Calculated properties

beta-Ga2O3 (C2/m), Sn-In pair (Sn_Ga–In_Ga), charge +1, on the Ga site with 6 O at 1.94 to 2.07 Å, atom: Sn with 6 O at 2.01 to 2.11 Å, part of the defect; HSE06 ΔSCF on r2SCAN geometries (remark: such values missed their lab check, which had only other elements); Sn 3d core-level binding energy shift relative to substitutional Sn on the Ga site in charge state +1: 0.01 eV
amorphous InGaZnO_x (In/Ga/Zn molar ratio 2/3/1), O atom (of a hydroxyl; neighbours Ga at 1.87 Å (which has 4 O), Ga at 2.26 Å (5 O), In at 2.32 Å (6 O); H at 0.993 Å; 0.99 Å from the defect) at interstitial H (charge +1; as a hydroxyl; nearest metals Zn at 2.3 Å, Zn at 2.4 Å, Ga at 2.4 Å, Ga at 2.5 Å and In at 3.0 Å); r2SCAN ΔSCF (remark: a learned potential made the glass; without the cell's charged background, about 0.2 eV higher per unit of positive charge); O 1s core-level binding energy shift relative to the O average in the defect-free film: 1.36 eV
C diffusion along the Σ13 (31-40)[0001] symmetric tilt grain boundary in hcp Ru; RPBE (remark: the same calculation in r2SCAN missed its lab check); activation energy Q for diffusion parallel to [0001], incl. any defect formation: 0.68 eV; activation energy Q for diffusion parallel to [5-720], incl. any defect formation: 1.67 eV; change in diffusion activation energy from bulk to boundary (direction of lowest activation energy): -0.72 eV; segregation-corrected activation energy difference, Qgb + E_seg − Q_bulk (easiest direction): -1.78 eV
2D SiGeSe2 (SnS prototype), top Si+Se, bottom Ge+Se, uniform ferroelectric switching at fixed lattice constants, s = path length over every atom; r2SCAN+rVV10 (remark: not checked against measurements; the gap closes away from the polar form, so it's sensitive to the k-mesh); energy at s = 0.23 Å relative to the initial state: 78.2 meV per 4-atom cell; energy at s = 0.55 Å relative to the initial state: 490.9 meV per 4-atom cell; energy at s = 0.85 Å relative to the initial state: 434.1 meV per 4-atom cell; energy at s = 1.13 Å relative to the initial state: 319.0 meV per 4-atom cell; energy at s = 1.39 Å relative to the initial state: 450.1 meV per 4-atom cell; energy at s = 1.74 Å relative to the initial state: 686.6 meV per 4-atom cell
a-GeSe, reaction Ge-Se + HF → Ge-F + H-Se of one molecule with one Ge-Se bond, single reaction site picked for a low TS: breaking bond 2.55 Å, first shell of attacked Ge 2 Se, first shell of leaving Se 2 Ge, angle at leaving atom 107°; rev-vdW-DF2 on r2SCAN+rVV10 geometries (remark: not checked against measurements; a learned potential made the glass); energy of the pre-reaction complex relative to the gas-phase molecule and the bare glass: -0.26 eV
amorphous SiO2 with 4.1 OH/nm², band of the O-H stretch of hydrogen-bonded OH bonded to Si (the 3rd highest in wavenumber of 3 such; one mode per cell) at the reacting site before the step O-H* + (O)2Hf(NEtMe)2* → (O)3Hf(NEtMe)* + HNEtMe (earlier: Hf(NEtMe)4 binds at O-H and loses NEtMe as HNEtMe, then the grafted group loses NEtMe as HNEtMe to another O-H), 1.5 nm² surface cell; DFT (PBEsol) (remark: such values missed their lab check in r2SCAN+rVV10; one small patch, and a learned potential made the glass); harmonic vibrational frequency: 3142 1/cm
GaAlSb2 (P-4m2), Re on Ga's site, an ordered alloy; hybrid DFT (HSE06) (remark: spin-orbit coupling matters here, and is left out; less sure for a partly filled d or f shell); (+1/0) CTL above the VBM: 0.12 eV; (+1/0) CTL below the CBM: 0.97 eV
bare TiN(100), surface Ti atom (bonded to 5 N and H; 0.2 Å below the adsorbate-free surface's top heavy atom) beside the adsorbed product of the step Ta(NtBu)(NEt2)3 → Ta(NtBu)(NEt2)2* + NEt2*, coverage 0.86 per nm²; RPBE ΔSCF on r2SCAN+rVV10 geometries (remark: its lab check passed, but had no case like this; the product may have lower forms); Ti 2p3/2 binding energy shift relative to the substrate peak: -0.04 eV
wurtzite AlN (P63mc), Ti-Hf pair (Ti_Al–Hf_Al), charge 0, spin 1, about C1 symmetry, nucleus: Ti with 4 N at 1.99 to 2.11 Å, part of the defect and with the most spin; r2SCAN on HSE06 geometries (remark: transition-metal guests' couplings missed their lab check; the orbital term is left out, and may be large; in a test radical the isotropic part was over 25% off the all-electron value); axial component of the ⁴⁷Ti hyperfine tensor, (A∥ − a_iso)/2: -6.83 MHz
a-Na2Si2O5, one N2 molecule, static geometry at the minimum-energy site of one simulation cell, centre 2.44 Å from the closest atom of the guest-free glass, closest contact N···Na = 2.48 Å; r2SCAN+rVV10 (remark: a learned potential made the glass); highest harmonic frequency from the guest-only partial Hessian: 2510 1/cm; 2nd largest harmonic wavenumber of the guest species with the host immobilized: 220 1/cm; harmonic vibrational frequency of the guest's 3rd highest mode with the glass atoms frozen: 210 1/cm; 4th highest guest harmonic frequency in the frozen-host approximation: 150 1/cm; 5th highest guest harmonic frequency in the frozen-host approximation: 150 1/cm; 6th highest guest harmonic frequency in the frozen-host approximation: 90 1/cm
hexagonal GaN, In-Fe pair (In_Ga–Fe_Ga), total magnetic moment 4 μB for q = +1 and 5 μB for q = 0; hybrid DFT (HSE06); (+1/0) CTL above the VBM: 0.04 eV; (+1/0) CTL below the CBM: 3.17 eV
one Sc atom incorporated in the a-SiC:H network with 42% H, +3 charge state, Fermi level at the middle of the gap, averaged over supercells using the most stable site in each; HSE06 on r2SCAN geometries (remark: not checked against measurements; the glass is a bond-switching model; charge or spin leaves the guest in some cells; the glass settled further in some cells); solution energy relative to an isolated Sc atom: 0.61 eV
unterminated a-Al2O3 slab, etch step COF2(g) → COF (on 1 Al and 1 O) + F (on 1 Al), with the surface's O-Al parted (COF2 breaking its C-F bond), cell area 1.11 nm²; r2SCAN+rVV10 (remark: one patch of a glass that a learned potential made; the saddle covers only a later part of the step; so low a frequency is only rough); lower bound for the imaginary wavenumber at the transition state: 124 1/cm
unfunctionalized NiAl(110), ordered monolayer of the amine C6H7N (R-NH2 → RNH2*, R = phenyl), surface density 3.46 molecules per nm², 2 in each cell; optB88-vdW on rev-vdW-DF2 geometries (remark: this kind of calculation missed its lab check; such changes were mostly too negative; noisy by about 0.05 eV); work function change upon coating: -1.94 eV
Zn_6 on hydroxylated monoclinic HfO2(-111), terminal OH density 2.3 nm⁻², bridging OH density 2.3 nm⁻², lowest-lying isomer found, unreacted with the support; DFT (PBEsol) (remark: the same calculation in r2SCAN+rVV10 missed its lab check); Eb = [n E_adatom/slab − E_cluster/slab − (n − 1) E_slab]/n: 0.31 eV; dissociation energy for loss of one atom as an isolated adatom: 0.35 eV; ΔE per atom relative to bulk metal: 0.95 eV; cohesive energy per atom of the adsorbed cluster, including its bonding to the surface, vs. free atoms (positive = bound): 0.64 eV; fragmentation energy into adsorbed clusters of 4 and 2 atoms: 0.71 eV; fragmentation energy into adsorbed clusters of 3 and 3 atoms: 1.23 eV
4H-SiC, H-Al pair (H_i–Al_Si), k configuration on the Si sublattice, M(q = -1) = 1 μ_B, M(q = -2) = 0 μ_B; HISS (remark: one charge is never the lowest (negative U); the pair isn't bound at some charges; from an extrapolated curve; such barriers missed their lab check, and real ones can be far lower); classical activation energy for hole capture at charge -2, from the CC diagram: 0.75 eV
A-La2O3, N-N pair (N_O–N_O), charge +2, spin 1, on the O site with 6 La at a mean 2.73 Å and the O site with 4 La at a mean 2.39 Å, about Cs symmetry, nucleus: La with 6 O at 2.32 to 2.83 Å and 2 N at 2.61 to 2.93 Å, 2.93 Å from the atom with the most spin; r2SCAN on HSE06 geometries; ∫(ρ↑ − ρ↓) dV over the atom's Voronoi cell: 0.037 electrons
Rh (Fm-3m), randomly placed Br atoms on Rh sites, 2.9 per 100 lattice sites, atoms at rest, averaged over directions; LDA + Kubo-Greenwood on PBEsol geometries; ρ_res: 12.0 micro-ohm cm; ρ_res/c (c = defect concentration): 4.2 μΩ cm per % of sites
surface reaction Si2H6* + Br* ⟶ SiH3SiH2* + HBr* over Si-terminated TaSi2(10-12) with 7.9 nm⁻² of preadsorbed Br, supercell area of 1.53 nm²; optB88-vdW//rev-vdW-DF2 (remark: not checked against measurements; the surface itself rearranges; it may split as it lands; the layer rearranges into a higher form than its reference, and a lower one may exist; an adsorbed state may be short-lived; the layer has a lower arrangement that the search missed; may include a further rebuilding of the surface); ΔrE for separately adsorbed species: 0.64 eV
Ta_1 on W(211); transition-state theory on r2SCAN+rVV10 with PBEsol's prefactor (remark: this method missed its lab check on barriers; the program warned about an electronic state; the slab's magnetism may be an artefact; the prefactor is assumed, and may be tenfold off); exchange rate per path with a surface atom at 25 °C: 1.3e-23 s⁻¹; exchange rate per path with a surface atom at 100 °C: 1.6e-16 s⁻¹; exchange rate per path with a surface atom at 250 °C: 1.8e-08 s⁻¹; exchange rate per path with a surface atom at 400 °C: 0.00052 s⁻¹
zinc-blende GaAs (F-43m), Cu-for-Ga substitution (Cu_Ga), total magnetic moment 1 μB for q = -1 and 0 μB for q = -2; DD-r2SCAN (remark: such values missed their lab check); reorganization energy in charge state -1, from the optimized geometry of charge state -2: 0.08 eV; S (q = -1, from the q = -2 geometry): 5.5; accepting-mode phonon energy ħΩ for charge state -1, along the -1/-2 configuration coordinate: 14 meV; reorganization energy in charge state -2, from the optimized geometry of charge state -1: 0.09 eV; S (q = -2, from the q = -1 geometry): 5.8; accepting-mode phonon energy ħΩ for charge state -2, along the -1/-2 configuration coordinate: 15 meV
amorphous Ga-Zn oxide (Ga:Zn = 1:5), H atom (of a hydroxyl; nearest O at 0.980 and 1.84 Å; its O has Zn at 2.01 Å (which has 4 O), Zn at 2.03 Å (3 O), Zn at 2.06 Å (4 O)) at interstitial H (charge -1; as a hydroxyl; nearest metals Zn at 2.4 Å, Zn at 2.5 Å, Zn at 2.5 Å, Zn at 2.6 Å and Ga at 2.8 Å); DFT (r2SCAN) (remark: such values missed their lab check, which had only other elements; a learned potential made the glass; metals trap two of the electrons, and in HSE06 such forms are almost never as stable as charge +1; includes a lasting rearrangement of the glass); electric quadrupole coupling constant C_Q of the ²H nucleus: 0.245 MHz; quadrupolar asymmetry parameter ηQ: 0.00
amorphous In-Ga oxide (In:Ga = 3:1), O atom (bonded to 3 In and 1 Ga at 1.86 to 2.39 Å), defect-free, quenched sample 7; r2SCAN with semicore states (remark: such values missed their lab check; a learned potential made the glass); ¹⁷O quadrupole coupling constant (C_Q): -4.01 MHz
amorphous In-Ga-O with In:Ga = 2:1, O atom (bonded to 2 In and 1 Ga; to 3 In and 1 Ga without the defect; 2.19 Å from the defect) at interstitial H (charge -1; as a hydroxyl; nearest metals In at 2.6 Å, In at 2.6 Å, Ga at 2.8 Å, Ga at 2.9 Å and In at 2.9 Å); DFT (r2SCAN) (remark: such values missed their lab check; a learned potential made the glass; it may ionize in a larger cell; metals trap two of the electrons, and in HSE06 such forms are almost never as stable as charge +1; includes a lasting rearrangement of the glass); ¹⁷O quadrupole coupling constant (C_Q): 4.36 MHz; quadrupolar asymmetry parameter ηQ: 0.59